Calculated properties

Calculations on the (010) facet of MgSrBaAs2 (Cmc2_1) (d_slab = 17.3 Å) with DFT-PBEsol yield a VBM depth below vacuum of 2.84 eV.

Calculations on the (010) surface of Ga3Al2P2Sb3 (Cm) (8.3 Å film) with DFT (r2SCAN) yield a mean nearest-neighbor separation of 2.432 angstrom, a separation of the film's two opposite outermost atomic planes of 7.055 angstrom and a shortest interatomic distance d_min of 2.324 angstrom.

With hybrid DFT (HSE06), we obtain for a neutral fluorine vacancy (VF) in CuBa2O2F2 (I4/mmm) (relative to the pure elements, supercell of 35 atoms) (remark: doubtful: it includes the strain energy of another functional's geometry) an energy of formation of 5.02 eV.

Calculations on the (110) facet of SnCuSbSe3 (P2_1/m) (d_slab = 10.7 Å) with SevenNet-l3i5 (machine-learned potential) yield a surface formation energy of 0.08 J m-2.

With hybrid DFT (HSE06), we obtain for the (11-20) facet of AlCaAsO (P6_3mc) (d_slab = 5.8 Å) a mean nearest-neighbor separation of 2.014 angstrom, a separation of the film's two opposite outermost atomic planes of 4.410 angstrom and a shortest interatomic distance d_min of 1.694 angstrom.

With r2SCAN+D3(BJ)-ATM, we obtain for Nb substituting for Sc (3-fold site) in Sc3C2Sb (P63/mmc) (1 in 18) (remark: doubtful: the cells may differ in a second way, such as a distortion that only some of them made, so their differences needn't come from the stated change) a substitution energy of -1.23 eV.

With r2SCAN+D3(BJ), we obtain for a neutral Pd-on-Cu antisite (site 6 of 7) in Pd3Cu13 (Amm2) (32-atom cell) an electronic DOS in a window of about ±0.4 eV centered on the Fermi energy of 0.305 states/eV per atom.

Calculations on Ca substituting for Ba in BaIrCu (C2/m) (1 in 12) with r2SCAN+SOC yield an electronic DOS in a window of about ±0.4 eV centered on the Fermi energy of 0.453 states/eV per atom.

With Hartree-Fock, we obtain for V2CaO5 (Cmcm) a V/N of 14.7 Å³/atom.

With N12, we obtain for In2PSb (Amm2) a calculated energy band gap of 0.00 eV.

Calculations on Ni4Mg2C (I4_1/amd) with BLYP (remark: doubtful: it includes the strain energy of another functional's geometry) yield a formation energy of -0.21 eV per atom.

With SOGGA, we obtain for the (110) facet of Sn5Pd2La4 (C2/m) (d_slab = 12.9 Å) (remark: doubtful: it includes the strain energy of another functional's geometry) a surface formation energy of 1.24 J m-2.